rhombohedral NbTaLi2O6 [R-3], pressure: 3 GPa by DFT-PBEsol -> hole mass (harmonic mean over directions) 1.657 m_e
InYS2Cl2, free-standing 2D crystal by DFT-PBEsol -> mean electron mass 0.59 m_e